Computed values

When CrNiAuPd (Pmmm) is calculated with DFT-r2SCAN, the electronic density of states near the Fermi level (within about 0.4 eV) is 0.922 states/eV per atom, the degree of spin polarisation around E_F is 78.60 %, the highest phonon frequency at q = 0 for the cell used in the calculation is 259.0 cm⁻¹, the largest single-site spin moment (m_max) is 3.521 μ_B and the CrAu2Pd–CrNi2Pd mixing energy (P4/mmm endmembers as reference) is 36.80 meV atom⁻¹.
When MnAsSe4 (P-1) is calculated with vdW-DF-cx, the electronic density of states near the Fermi level (within about 0.4 eV) is 0.398 states/eV per atom, the degree of spin polarisation around E_F is 1.69 % and the largest single-site spin moment (m_max) is 2.696 μ_B.